Simulation summary

ZrTa2Fe (P4/mmm) was studied in SevenNet-l3i5 (machine-learned potential) (remark: without LO-TO splitting), where its highest Γ-point phonon frequency equals 157 cm-1.

AuBr (P4_2/ncm, No. 138) (-3% [100] uniaxial strain) was studied in PBE+D3(BJ) (remark: without LO-TO splitting), where its highest Γ-point phonon frequency equals 239 cm-1.

Within DFT (PBEsol), hcp Co (P6_3/mmc, No. 194) (biaxial ε_∥ = +2.4%, (0001) plane) (remark: without LO-TO splitting) is found to have a highest Γ-point phonon frequency of 267 cm-1.

GaAl2NP2 (P3m1) was studied in PET-MAD-S 1.6 (machine-learned potential) (remark: without LO-TO splitting), where its highest Γ-point phonon frequency equals 599 cm-1.